## Tl5TiF9 (Pmc21, #26), (100) surface
DFT-r2SCAN results
specific surface energy: 0.20 J m-2

## Rb2BaPb2UO9 (P-3c1, #165), temperature: 300
DFT-r2SCAN results
largest principal value of the r2SCAN BTE lattice thermal conductivity tensor at 300 K: 3.08 W m-1 K-1
isotopically pure average lattice thermal conductivity at 300 K (r2SCAN, BTE): 3.01 W m-1 K-1
Γ_4ph/Γ_total of heat-carrying phonons at 300 K (r2SCAN, BTE): 9.8 %
phonon mean free path at 50% cumulative lattice thermal conductivity at 300 K (BTE, r2SCAN): 17.6 nm
lattice contribution to the thermal conductivity along a at 300 K (Boltzmann transport, r2SCAN functional): 2.92 W m-1 K-1
r2SCAN lattice thermal conductivity κ_L in the b direction at 300 K from the phonon Boltzmann equation: 2.92 W m-1 K-1

## CuPS (Pnma), (100) surface
r2SCAN+rVV10 results
workfunction: 4.40 eV

## Ba4In6O13 (Iba2, #45), (211) surface
DFT-r2SCAN results
specific surface energy: 0.98 J m-2